Y8Ga3Se4S (space group R-3m, #166); DFT (r2SCAN); CIE 1976 lightness 66; a* 2; CIE b* 4; C*ab 5
ordered Hf0.5Ti0.5Cu2Al (space group P4/mmm, #123); DFT (r2SCAN); CIE 1976 lightness 71; a* 5; CIE b* 5; C*ab 7
BaPdIn2Sn (space group I4mm, #107); DFT (r2SCAN); CIE 1976 lightness 80; a* -1; CIE b* 4; C*ab 4
K2Hg2Bi (space group Immm, #71); r²SCAN+rVV10; CIE 1976 lightness 78; a* -4; CIE b* 5; C*ab 7